Calculated properties

According to r2SCAN+rVV10, strontium selenite (SrSeO3) (space group P21/m) has a bulk modulus of 63 GPa.

According to PBE, ZrTi2B2O (space group Cmmm) has a bulk modulus of 214 GPa.

At the r2SCAN level, B8 Lu1 Ta3 (space group P6/mmm) shows a bulk modulus of 276 GPa.

At the r2SCAN level, Lu4ZrTl3 (space group I4/mcm) shows a bulk modulus of 73 GPa.